Computed values

Q: What does GGA-PBE give for tetragonal WAlGaO6 (P-421m, no. 113)?
A: The theoretical density is 6.734 g/cm³, the average distance from each atom to its closest neighbor is 1.916 Å, the lattice parameter a is 4.584 Å, the lattice parameter c is 8.838 Å and the ⟨d⟩ from the W site to its 6 NNs is 1.932 Å.

Q: What does GGA-PBE give for SnCdZn2O4 (P3m1)?
A: The theoretical density is 5.861 g/cm³, the average distance from each atom to its closest neighbor is 2.075 Å, the lattice parameter a is 3.419 Å, the lattice parameter c is 11.92 Å and the ⟨d⟩ from the Sn site to its 4 NNs is 2.342 Å.